DFT results

With HSEsol, we obtain for Sn(P) in cristobalite-type BPO4 (1 of 5 replaced) a calculated widest gap near the Fermi level of 5.248 eV, a calculated gap between filled and empty levels of 0.233 eV, a net spin moment of the cell of 1 μB and a largest spin moment on one atom of 0.172 μB. Calculations on CuRh (P-6m2, hexagonal) with LDA (remark: doubtful) yield a spin polarisation near the Fermi level of -7.53 % and a largest spin moment on one atom of 0.171 μB. Calculations on ordered MoS1.25Se0.75 (Pm, monoclinic) with PBE+D3(BJ) yield a mean distance from Mo to its 6 nearest neighbours of 2.448 Å. Calculations on the (110) surface of VTi2N3 (I4/mmm, tetragonal) (d_slab = 8.3 Å) with vdW-DF yield a surface energy of 1.30 J/m². Calculations on GeBi2Te4 (R-3m, rhombohedral) with PBE yield a calculated band gap of 0.53 eV. Experiment gives it a band gap of 0.23 eV. Calculations on the (010) surface of GaAl5P2As4 (Cm) (12.0 Å film) with MACE-MPA-0+D3(BJ) (machine-learned potential) yield a surface energy of 0.99 J/m². With r²SCAN, we obtain for AlCuTi (P3m1, trigonal) (remark: doubtful: it includes the strain energy of another functional's geometry) a formation energy of -0.06 eV per atom. Calculations on the (10-10) surface of NiAs-type CrSb (P63/mmc) (6.8 Å film) with PBEsol yield a surface energy of 1.19 J/m². With GFN1-xTB (tight binding), we obtain for GeCSi10 (Cm, monoclinic) a bulk modulus of 87 GPa. With PBE, we obtain for the (111) surface of Cu2Ni (Fm-3m, cubic) (d_slab = 15.9 Å) a work function of 5.00 eV. With PBEsol, we obtain for NbLuO4 (Cmmm, orthorhombic) a volume of 12.7 Å³ per atom. Calculations on the (11-20) surface of hexagonal diamond Si (P63/mmc) (7.6 Å film, hydrogen-capped) with LDA yield an electron affinity of 3.47 eV.